Computed values

formula, system, theory, remark, oxygen-17 quadrupolar coupling C_Q [MHz]
amorphous InGaZnO4, "O atom (bonded to 2 In and 1 Ga; 2.55 Å from the defect) at an O vacancy holding one H (charge -1; as H on metal; the missing O was bonded to 3 In and 1 Zn; nearest metals Zn at 1.7 Å, In at 2.0 Å, In at 2.3 Å, In at 2.3 Å and Zn at 3.0 Å)", HSE06 on r²SCAN geometries, "such values missed their lab check; a learned potential made the glass; it may ionize in a larger cell; metals trap two of the electrons, and in HSE06 such forms are almost never as stable as charge +1", 4.21